formula	case	functional	remark	result
(101)-oriented alpha-cristobalite SiO₂ with a silanol number of 4.9 OH/nm2 (all single silanols)	reaction Zn-O-H* + AlMe3 → Zn-O-AlMe2* + CH4 (next cycle's ligand exchange; following O-H* + ZnMe2 → O-ZnMe* + CH4 and then O-ZnMe* + H2O → O-Zn(OH)* + CH4; the grafted Zn is bonded to one O and one OH of the surface), calculated in a cell of 1.63 square nanometers	r2SCAN+rVV10	-	pre-reaction HOMO level of the slab relative to E_vac -7.45 eV; energy of the slab's lowest unoccupied state relative to the vacuum level before reaction -1.85 eV; outward dipole moment of the cell at the transition state relative to the unreacted surface 0.15 e Å
Si(100)-(2×1), with one H on each dimer atom	etch step (*Si)SiI3 → *SiI + SiI2(g) (SiI2 leaving; once the site has reacted with 2 HI), 1.18 nm² cell	r2SCAN+rVV10	its k-points omit Γ, so the gap may be too wide	E_HOMO (slab, before reaction, vs. vacuum) -5.51 eV; slab LUMO energy vs. vacuum before the reaction step -3.72 eV
Ge(110), with one H on each top Ge atom	etch step (*Ge)(*GeH)2GeF + HF(g) → (*GeH)2GeF2 + *GeH (HF breaking the Ge-Ge back bond), 1.36 nm² cell	r2SCAN+rVV10	its k-points omit Γ, so the gap may be too wide	E_HOMO (slab, before reaction, vs. vacuum) -5.18 eV; slab LUMO energy vs. vacuum before the reaction step -3.05 eV
β-Si₃N₄(0001) surface with 6.0 NH₂/nm² and 6.0 NH/nm²	reaction B-N-H* + Ti(NMe2)4 → B-N-Ti(NMe2)3* + HNMe2 (next cycle's ligand exchange; following N-H* + BCl3 → N-BCl2* + HCl and then N-BCl2* + NH3 → N-BCl(NH2)* + HCl and then N-BCl(NH2)* + NH3 → N-B(NH2)2* + HCl; the grafted B is bonded to one NH of the surface), calculated in a cell of 1.50 square nanometers	r2SCAN+rVV10	-	pre-reaction HOMO level of the slab relative to E_vac -4.29 eV; energy of the slab's lowest unoccupied state relative to the vacuum level before reaction -0.57 eV; position of the slab's highest filled level on the vacuum scale following the reaction and release of any volatile product -4.30 eV; E_LUMO of the reacted slab vs. vacuum (any gas-phase product removed) -1.19 eV
clean AlN(101̄0) surface	etch step CCl4(g) → CCl3 (on 2 Al) + Cl (on 1 Al), where the CCl3 is held only through its Cl, with no bond from its C to the surface (CCl4 breaking its C-Cl bond), computational cell spanning 0.93 nm² in the surface plane	r2SCAN+rVV10	-	E_HOMO (slab, before reaction, vs. vacuum) -5.84 eV; slab LUMO energy vs. vacuum before the reaction step -2.73 eV; outward dipole moment of the cell at the TS relative to the unreacted surface 0.37 e Å
hydroxylated α-Al₂O₃ (0001) with a bridging OH density of 15.3 nm⁻²	reaction O-H* + (O)2Si(OEt)2* → (O)3Si(OEt)* + EtOH (later ligand exchange; following O-H* + Si(OEt)4 → O-Si(OEt)3* + EtOH and then O-H* + O-Si(OEt)3* → (O)2Si(OEt)2* + EtOH; the grafted Si is bonded to two O of the surface), calculated in a cell of 1.37 square nanometers	r2SCAN+rVV10	-	pre-reaction HOMO level of the slab relative to E_vac -5.63 eV; energy of the slab's lowest unoccupied state relative to the vacuum level before reaction -0.50 eV; position of the slab's highest filled level on the vacuum scale following the reaction and release of any volatile product -5.94 eV; E_LUMO of the reacted slab vs. vacuum (any gas-phase product removed) -0.65 eV
bare rutile SnO2(110)	etch step CCl4(g) → CCl3 (near the surface, with no covalent bond to it) + Cl (on 1 Sn), where the CCl3 is held as a cation (CCl4 breaking its C-Cl bond), 1.29 nm² cell	r2SCAN+rVV10	sensitive to the slab's thickness	E_HOMO (slab, before reaction, vs. vacuum) -7.83 eV; slab LUMO energy vs. vacuum before the reaction step -6.43 eV; outward dipole moment of the cell at the TS relative to the unreacted surface 1.23 e Å